Computed values

* Sr5Au2Ge2 (Cmce): r²SCAN average QTAIM charge of Sr 1.32 e, average QTAIM charge of Au -1.54 e, average QTAIM charge of Ge -1.77 e
* AgGaSiSe4 (I-4): r2SCAN+rVV10 average QTAIM charge of Ag 0.32 e, average QTAIM charge of Ga 1.07 e, average QTAIM charge of Si 2.18 e, average QTAIM charge of Se -0.89 e
* ReTcS4 (P-1): r2SCAN+rVV10 average QTAIM charge of Re 1.18 e, average QTAIM charge of Tc 1.01 e, average QTAIM charge of S -0.55 e
* Tl3Fe2Se4 (C2/m): r2SCAN+rVV10 average QTAIM charge of Tl 0.54 e, average QTAIM charge of Fe 0.89 e, average QTAIM charge of Se -0.85 e
* U3Ni5Al19 (Cmcm): r²SCAN average QTAIM charge of U 0.96 e, average QTAIM charge of Ni -3.65 e, average QTAIM charge of Al 0.81 e
* Hf2AgZn3 (Fmmm): r²SCAN average QTAIM charge of Hf 1.34 e, average QTAIM charge of Ag -1.04 e, average QTAIM charge of Zn -0.55 e
* sphene (CaTiSiO5) (C2/c): r²SCAN average QTAIM charge of Ca 1.64 e, average QTAIM charge of Ti 2.40 e, average QTAIM charge of Si 3.31 e, average QTAIM charge of O -1.47 e
* Bi6ZnO4(AsO4)4 (P1): r²SCAN average QTAIM charge of Bi 2.03 e, average QTAIM charge of Zn 1.41 e, average QTAIM charge of As 2.81 e, average QTAIM charge of O -1.24 e
* Ba4Ru3O10 (I4/mmm): r²SCAN average QTAIM charge of Ba 1.57 e, average QTAIM charge of Ru 1.81 e, average QTAIM charge of O -1.17 e
* SrRhPtSi2 (I-4m2): r²SCAN average QTAIM charge of Sr 1.37 e, average QTAIM charge of Rh -0.76 e, average QTAIM charge of Pt -1.39 e, average QTAIM charge of Si 0.39 e
* LaYRh4Sn2 (P-6m2): r²SCAN average QTAIM charge of La 1.49 e, average QTAIM charge of Y 1.75 e, average QTAIM charge of Rh -0.95 e, average QTAIM charge of Sn 0.27 e
* TiFeCoGa (F-43m): r²SCAN average QTAIM charge of Ti 1.36 e, average QTAIM charge of Fe -0.56 e, average QTAIM charge of Co -0.78 e, average QTAIM charge of Ga -0.01 e
* GdPtSbO6 (P312): r²SCAN average QTAIM charge of Gd 2.29 e, average QTAIM charge of Pt 1.64 e, average QTAIM charge of Sb 3.02 e, average QTAIM charge of O -1.16 e
* HgV2(P2O7)2 (P-1): r2SCAN+U average QTAIM charge of Hg 1.21 e, average QTAIM charge of V 2.08 e, average QTAIM charge of P 3.89 e, average QTAIM charge of O -1.49 e
* RuRh2Pt3 (P21/m): r²SCAN average QTAIM charge of Ru 0.42 e, average QTAIM charge of Rh 0.14 e, average QTAIM charge of Pt -0.23 e
* La2Rh3IrP4 (P-4m2): r²SCAN average QTAIM charge of La 1.58 e, average QTAIM charge of Rh -0.37 e, average QTAIM charge of Ir -0.53 e, average QTAIM charge of P -0.38 e
* EuHf(SO4)3 (R3c): r²SCAN average QTAIM charge of Eu 1.76 e, average QTAIM charge of Hf 2.84 e, average QTAIM charge of S 4.13 e, average QTAIM charge of O -1.41 e
* La2AuGa12 (P4/nbm): r²SCAN average QTAIM charge of La 1.44 e, average QTAIM charge of Au -1.17 e, average QTAIM charge of Ga -0.14 e
* MgPt2Zn5 (Immm): r²SCAN average QTAIM charge of Mg 1.60 e, average QTAIM charge of Pt -1.50 e, average QTAIM charge of Zn 0.28 e
* PaFeH6 (R-3m): r²SCAN average QTAIM charge of Pa 2.24 e, average QTAIM charge of Fe 0.35 e, average QTAIM charge of H -0.43 e
* Au3O2(CO3)2 (P21/c): r²SCAN average QTAIM charge of Au 1.18 e, average QTAIM charge of C 2.37 e, average QTAIM charge of O -1.04 e
* YPd3In2 (P-3m1): r²SCAN average QTAIM charge of Y 1.73 e, average QTAIM charge of Pd -0.85 e, average QTAIM charge of In 0.40 e
* CaAuGaAl (Amm2): r²SCAN average QTAIM charge of Ca 1.37 e, average QTAIM charge of Au -2.22 e, average QTAIM charge of Ga -0.25 e, average QTAIM charge of Al 1.10 e
* LaAg2MnCl8 (P-1): r2SCAN+U+rVV10 average QTAIM charge of Ag 0.63 e, average QTAIM charge of La 2.14 e, average QTAIM charge of Mn 1.59 e, average QTAIM charge of Cl -0.62 e